1. InScZnO4 (space group R3m): PBEsol Debye temperature (elastic) 449.6 K
2. CrFe3 (space group Pmmn): PBEsol Debye temperature (elastic) 670.1 K
3. HfMo5 (space group Cmmm), on the lattice of VMo5: HSE06 Debye temperature (elastic) 452.5 K
4. GaFe (space group Pm-3m): PBEsol Debye temperature (elastic) 467.7 K
5. YWO4 (space group Cmmm): PBEsol Debye temperature (elastic) 446.9 K
6. Ir2Ga5 (space group C2/c): PBEsol Debye temperature (elastic) 329.7 K
7. In5AlAs6 (space group Pm): PET-MAD-S 1.6 (machine-learned potential) Debye temperature (elastic) 246.9 K
8. tritin tetroxide (Sn3O4) (space group Pbam): r²SCAN Debye temperature (elastic) 240.6 K
9. cementite-type Cr3C: PBEsol Debye temperature (elastic) 728.5 K
10. HfIr (space group P4/mmm), at the lattice parameters of NbIr: r²SCAN Debye temperature (elastic) 255.6 K
11. BaPbHgO2Cl2 (space group Cm): PBEsol Debye temperature (elastic) 169.4 K
12. MgZnLa2Sn2 (space group Immm): r²SCAN Debye temperature (elastic) 259.2 K